Y2ScH6 in Immm / derived from the RPA on formation and cohesion (on r2SCAN's orbitals) / RPA-calculated energy of formation per atom of hydrogen -1.08 eV